DFT results

Formula; Space group; System; Functional; E_strained − E_unstrained [meV per atom]; Half-trace of the in-plane stress tensor (compression negative) [GPa]
6H-zinc monosulfide; P6₃mc; under biaxial strain of +1.6% in the (0001) plane; PBEsol; 4.415; 2.418
wurtzite AlSb; P63mc; +1% biaxial strain in the (11-20) plane; r2SCAN+D4; 2.149; 1.175